We ran r2SCAN on Ga4O8Sn (space group C2/m) and found that its calculated lowest direct energy gap with spin–orbit effects is 2.93 eV.
We ran r2SCAN on ordered GeTe0.5S0.5 (space group P21/m) and found that its calculated lowest direct energy gap with spin–orbit effects is 0.83 eV.
We ran r2SCAN on Ba2O8Sn3 (space group C2/m) and found that its calculated lowest direct energy gap with spin–orbit effects is 3.37 eV.
When Cd2HgMgSe4 (space group I-42m) is calculated with r²SCAN+rVV10, the calculated lowest direct energy gap with spin–orbit effects is 1.01 eV.
When 4H-S2Sn is calculated with r²SCAN+rVV10, the calculated lowest direct energy gap with spin–orbit effects is 1.85 eV. When S2Sn (CdI2 type, P-3m1) is measured, the smallest direct gap is 2.88 eV (single crystal, forbidden direct transitions, optical absorption).
When Tl3SbBr6 (space group P42/m) is calculated with r²SCAN+rVV10, the calculated lowest direct energy gap with spin–orbit effects is 2.12 eV.
When AuBrS (space group P21/c) is calculated with r²SCAN+rVV10, the calculated lowest direct energy gap with spin–orbit effects is 1.29 eV.
We ran r²SCAN+rVV10 on CuAu2InO6 (space group C2/c) and found that its calculated lowest direct energy gap with spin–orbit effects is 0.93 eV.